Computed values

1. CoNiSi4 (P4/mmm): PBE cell length a 3.801 angstrom, unit-cell parameter c 5.390 angstrom, mass density 4.904 g/cm3, average nearest-neighbour interatomic distance 2.321 angstrom